DFT results

r2SCAN on r2SCAN+rVV10 geometries predicts that a C atom (bonded to O and W; one of 6 alike) of intact adsorbed W(CO)6 on monoclinic ZrO2(-111) hydroxylated to 4.5 bridged OH groups/nm² (θ = 0.75 nm⁻²) (remark: less sure, as electrons probably drifted into a level that the hole pulls down) has a Bader charge of C with the core hole (hole charge included) of 0.34 e and an adsorbate's uptake of Bader electrons in response to core ionisation (overstates the charge transfer) of 0.09.